compound & symmetry & method & incompressibility [GPa] \\
\hline
LaPd₃S₄ & Pm-3n & r2SCAN & 108 \\